Simulation summary

We ran r2SCAN+U on K4Fe12O19(OH)2 (C2/m) and found that its density is 3.96 g/cm³ and its energy above competing phases is 42 meV/atom.